{"compound": "a single Mo adatom on Cu(100) with Mn in a quarter of its top layer", "method": "DFT-PBEsol", "remark": "not checked against measurements; a lower route may have been missed; functionals disagree on its spin; the added element's arrangement is assumed", "energy barrier for the exchange mechanism with a surface atom [eV]": 0.818}